Calculated properties

We ran r²SCAN molecular dynamics on the recoil ejection of GeH from the surface of H/Si0.5Ge0.5(100)-(2×1) at a coverage of 1 H per dimer atom (kick along the outward normal to the group GeH as a whole, which has 3 Ge-Si bonds to the surface and whose Ge lies 1.49 Å below the highest atom, 1.22 nm² cell at 0 K) (remark: not checked against measurements) and found that its Eth for recoil ejection is 9.57 eV and its threshold recoil energy / frozen-atom removal energy is 1.49.
We ran ωB97M-V//r²SCAN+rVV10 on the reaction Al* + 3 F* + CH3CN(g) → AlF3(CH3CN)(g) at the added Al atom (originally bonded to 5 F) on α-AlF3(01-12) carrying one AlF3 adspecies (1.92 nm² cell) (remark: not checked against measurements) and found that its net reaction energy per atom removed is 1.92 eV.